First-principles data

Compound	Space group	Method	Result
SnGaZnSb3	Imm2	r²SCAN+rVV10	compression modulus 51 GPa
Mn4Zn3YO12	Im-3	r²SCAN+U	mean Bader charge on yttrium atoms 2.26 e; mean Bader charge on zinc atoms 1.38 e; mean Bader charge on manganese atoms 1.97 e; mean Bader charge on oxygen atoms -1.19 e
Ni3Ti3Te2O16	Cm	HSE06	theoretical energy band gap 1.6 eV
ZnMnSi2O6	C2/c	r²SCAN+U	pressure coefficient of the band gap dE_g/dP -19.3 meV/GPa; theoretical volumetric deformation potential of the energy gap 1.69 eV; theoretical direct-gap volume deformation potential aV 1.78 eV; logarithmic volume derivative of the magnetic moment 0.02; bulk modulus (K) 87.4 GPa
SnAuLi2	F-43m	r2SCAN	bare plasma frequency ωpl 6.90 eV; rms band velocity at the Fermi level 11.3 ×10⁵ m/s; electrical resistivity times electron MFP 11.9 ×10⁻¹⁶ Ω m²
AgPt6Mg5	Immm	r2SCAN	reflectivity (450 nm) 55 %; reflectivity (550 nm) 60 %; reflectivity (633 nm) 60 %; reflectivity (650 nm) 60 %
CsYSe2O6	Pa-3	r2SCAN	theoretical direct band gap 4.61 eV
Pd14AuSb	Amm2	r2SCAN	theoretical Eg^SOC 0.00 eV
dibismuth trisulfate	C2/c	r2SCAN	mean Bader charge on bismuth atoms 2.23 e; mean Bader charge on sulfur atoms 4.08 e; mean Bader charge on oxygen atoms -1.39 e
RTP	Pna2_1	r2SCAN	hole effective mass along c 5.5 m_0; mh* (∥ a) 11 m_0; hole effective mass along the b axis 14 m_0
Co2MnO6	P-1	r²SCAN+U+rVV10 shifted to the HSE06 gap	refractive index in the long-wavelength limit 2.75; electronic part of the relative permittivity (εel) 7.56; RI at 589 nm 3.07; birefringence Δn at long wavelengths 0.664; birefringence (λ = 589 nm) 0.852; optical absorption edge at 1 μm⁻¹ (direct transitions only) 2.67 eV
SrLiSeCl	R-3m	HSE06	theoretical energy band gap 4.4 eV
Al3ZnAg3	R3m	r2SCAN	V/N 17 Å³/atom
IrV12Ge3	Pmmm	r2SCAN	number of electrons in occupied 4p states per Ge atom 3.3; normalized first moment of the occupied Ge 4p projected density of states about EF -3.74 eV
BiGaSe3	P21/m	r²SCAN+rVV10 shifted to the HSE06 gap	theoretical blueshift of the absorption onset from the bandgap 0.77 eV; optical absorption edge at 10 μm⁻¹ (direct transitions only) 2.37 eV; coefficient of direct absorption for 589 nm light 5.7 per μm; η_max of an ideal 0.5 μm thick solar cell (direct transitions only) 13.7 %
Mg8Ni2Rh	C2/m	r2SCAN	ρλ product along the least favorable axis 18.2 ×10⁻¹⁶ Ω m²